Computed values

Ho₃Fe₂Ni₇ (R-3m)
functional: DFT-r2SCAN
E_f: -0.35 eV per atom

magnesium germanium diarsenide (I-42d)
functional: r²SCANh
theoretical Eg (direct): 1.72 eV
theoretical band gap with SOC: 1.66 eV
density ρ: 4.19 g/cm^3
E_compound − E_competing phases: 5 meV/atom

La₂₃HgAl₇₂ (P-6m2)
functional: DFT-PBEsol
E_f: -0.40 eV per atom

ordered ZnSn₀.₅Ge₀.₅N₂ (Pmn2₁)
functional: DFT-HSE06
theoretical Eg (direct): 1.92 eV

Ca₃In₂Br₈ (C2/m)
functional: r²SCAN+rVV10
volume per atom: 35.9 Å^3/atom

baddeleyite-type niobium(V) oxynitride (P2₁/c)
functional: r²SCAN+rVV10
remark: no self-trapped carrier was found
self-trapping energy for holes: 0.00 eV

AgTe₅ (P-1)
functional: optB86b-vdW
volume per atom: 30.5 Å^3/atom

Ba₂Al₂I (P6₃/mmc), (0001) face
functional: DFT-r2SCAN
surface energy: 0.33 J m⁻²

Sc₆In₂O (Fm-3m)
functional: DFT-r2SCAN
largest local moment: 0.30 μB
saturation magnetization: 0.24 T
modulus of the electron spin polarization P(EF): 74 %
ferromagnetic stabilization energy relative to the lowest competing magnetic order: 18 meV per magnetic atom

CaGe(BO₃)₂ (R-3)
functional: DFT-HSE06
theoretical Eg (direct): 6.98 eV
density ρ: 3.81 g/cm^3
E_compound − E_competing phases: 16 meV/atom

Sc4In3Al (P4/mmm)
functional: DFT-r2SCAN
incompressibility: 74 GPa

Li₂ZnSnSe₄ (Pc)
functional: r²SCAN+rVV10
hydrogenic donor ionization energy ED: 74.8 meV
aB* of a hydrogen-like donor: 12.2 Å
static dielectric constant for point-charge screening: 8.0